zinc-blende CdSe (F-43m) by GGA-PBE (remark: doubtful: it includes the strain energy of another functional's geometry) -> formation energy -0.62 eV per atom [experiment: CdSe (α, P63mc): formation enthalpy = -136.6 kJ/mol (298.15 K, emf)]